Simulation summary

Calculations on copper aluminum ditelluride (CuAlTe2) (No. 156) with PET-MAD-S 1.6+D3(BJ) (machine-learned potential) yield a lowest optical phonon at the zone centre (negative if imaginary) of 42.10 cm⁻¹. Calculations on ordered Ba0.5Ca0.5Al4 (No. 12) with PET-OMAD-S (machine-learned potential) (remark: doubtful) yield a lowest optical phonon at the zone centre (negative if imaginary) of 57.74 cm⁻¹.